DFT results

| Compound | Case | Theory | Remark | Result |
|---|---|---|---|---|
| the aqueous equilibrium [Sr(C2H6O7P2)(H2O)5] + 2 H2O ⇌ [Sr(C2H5O7P2)(H2O)7]⁻ + H⁺ | ligand, in any protonation state: 1-hydroxyethane-1,1-diphosphonate | ωB97M-V/SMD//B3LYP-D4 with no outer waters and a literature proton hydration energy | this method missed its lab check; the method's mean absolute error on like measurements is 4.1 log units | pKa at 25 °C 10.6; standard Gibbs energy of reaction at 25 °C 60.6 kJ/mol |
| GaP | Pt replacing Ga, charge +1, spin 1, about Cs symmetry, nucleus: Ga with 4 P at 2.35 to 2.38 Å, 3.86 Å from the atom with the most spin, mean of 2 alike | DD-PBE0 on HSE06 geometries | the ground state is unsure | net spin on the atom (in its Voronoi cell) 0.026 electrons |